Calculated properties

Crystal	Space group	Method	Formation energy per atom [eV atom⁻¹]
RuPtNi2Ge2	P4mm, tetragonal	r²SCAN	-0.26
Ca3Au2AgTl3	P-62m, hexagonal	GGA-PBEsol	-0.51